mBJ gives Hf2TiSi3C6 in Cm (remark: doubtful) a hole effective mass (harmonic mean over directions) of 1.313 m₀.
PBE+D3(BJ) predicts that a 2D form of tetradymite (Bi2Te2S) (2 ML) has a hole effective mass (harmonic mean over directions) of 0.315 m₀.
DFT-PBEsol predicts that HfZr4O10 in I4/m (remark: doubtful) has a hole effective mass (harmonic mean over directions) of 0.705 m₀.
r2SCAN+rVV10+SOC gives TeSe11 in C2 a hole effective mass (harmonic mean over directions) of 0.408 m₀.
DFT-PBE predicts that BaCdOSe in Pm has a hole effective mass (harmonic mean over directions) of 0.367 m₀.
DFT (LDA) predicts that a 2D form of 2H-MoTe2 (3 ML) (remark: doubtful) has a hole effective mass (harmonic mean over directions) of 1.776 m₀.
DFT-PBE predicts that GaScSb2SeTe5 in Pm has a hole effective mass (harmonic mean over directions) of 0.448 m₀.
DFT-PBEsol gives a 2D form of rhombohedral MoS2 (4 ML) a hole effective mass (harmonic mean over directions) of 0.682 m₀.
rev-vdW-DF2 gives ZrSn2S6 in C2/m a hole effective mass (harmonic mean over directions) of 0.468 m₀.
DFT-PBEsol gives InAlO3 in C2/m (remark: doubtful) a hole effective mass (harmonic mean over directions) of 3.935 m₀.
PW91 predicts that Pb3S2Se in C2/m (remark: doubtful) has a hole effective mass (harmonic mean over directions) of 0.138 m₀.
PW91 gives Co2SbAsS2 in P21 a hole effective mass (harmonic mean over directions) of 0.532 m₀.
DFT-PBE gives Y2Sc3Al2InN8 in Pmm2 a hole effective mass (harmonic mean over directions) of 0.436 m₀ and a largest normal-mode wavenumber at the simulation cell's Brillouin-zone center of 681.8 1/cm.
DFT-PBE predicts that tetragonal SrTiO3 in I4/mcm (remark: doubtful) has a hole effective mass (harmonic mean over directions) of 1.510 m₀.
DFT (LDA) predicts that SnGeS2Se2 in C2 (remark: doubtful) has a hole effective mass (harmonic mean over directions) of 0.695 m₀.
DFT-PBEsol predicts that Ge2Se3S in P1 has a hole effective mass (harmonic mean over directions) of 2.747 m₀.